Calculated properties

Crystal & Case & Theory & Remark & Result \\
\hline
reaction Ir(Me-amd)(CO)2* → Ir(CO)2* + Me-amd* on Ir(111) precovered with 11.2 Al per nm² & 1.61 nm² cell, Me-amd: N,N'-dimethylacetamidinate & rev-vdW-DF2 & this method missed its lab check on clean surfaces' barriers; the surface itself rearranges; an adsorbed state may be short-lived; the search may have missed a lower arrangement of the layer & forward activation barrier from the adsorbed reactant 0.12 eV \\
RhF$_{6}$* → RhF$_{5}$* + F* on Rh(111) precovered with 6.0 CH$_{3}$/nm² & periodic surface cell of 1.01 square nanometres & r²SCAN+rVV10//rev-vdW-DF2 & the same calculation in rev-vdW-DF2 missed its lab check on clean surfaces' barriers; the energy of spin polarization is rev-vdW-DF2's; the search may have missed a lower arrangement of the layer; the slab's lower magnetic state isn't used & forward activation barrier from the adsorbed reactant 0.50 eV \\
surface decomposition of CH$_{2}$CHCCH* to CHCHCCH* + H* on the Al termination of NiAl(100) & - & RPBE//rev-vdW-DF2 & - & forward activation barrier from the adsorbed reactant 1.24 eV; transition-state energy relative to the gas-phase reactant -1.59 eV \\
decomposition of surface-bound RuCl2(CO)3 to surface-bound RuCl(CO)3 and Cl on Ru(0001) with 23.6 coadsorbed B atoms per nm² & surface cell area 1.02 nm² & rev-vdW-DF2 & this method missed its lab check on clean surfaces' barriers; the surface itself rearranges; the layer has a lower arrangement that the search missed; the saddle has no imaginary mode on a rigid slab; the search may have missed a lower arrangement of the layer; further bonds break past the saddle & forward activation barrier from the adsorbed reactant 0.27 eV \\
H transfer to the surface, Mo((CH$_{3}$)$_{3}$CN)2(N(CH$_{3}$)$_{2}$)2* → Mo(CH$_{3}$C(CH$_{2}$)(CH$_{3}$)N)((CH$_{3}$)$_{3}$CN)(N(CH$_{3}$)$_{2}$)2* + H*, on the (321) surface of molybdenum carrying 9.0 preadsorbed NH per nm² & periodic surface cell of 1.67 square nanometres & rev-vdW-DF2 & this method missed its lab check on clean surfaces' barriers; the layer rearranges into a higher form than its reference, and a lower one may exist; it may split as it lands; the barrier may be far too high, as the path may not begin at the reactant's lowest pose; the search may have missed a lower arrangement of the layer & forward activation barrier from the adsorbed reactant 2.22 eV \\